Calculated properties

## CoCl2 (cobalt dichloride) (space group #122), point defect Bi_Co, on 1 of 10 sublattice sites
PBE results
substitution energy: 0.4 eV

## ReAl6 (space group Cmcm), Ga substituting for Al (site 2 of 3), 1 in 24
PBE results
substitution energy: 0.1 eV

## TiTa3C4 (space group #221), point defect P_C (next to 6 Ta), on 1 of 16 sublattice sites
SevenNet-l3i5 (machine-learned potential) results
substitution energy: 1.3 eV

## vacancy-ordered double perovskite cesium hexabromoplatinate (space group #225), point defect In_Pt, on 1 of 4 sublattice sites
r²SCAN results
substitution energy: -1.3 eV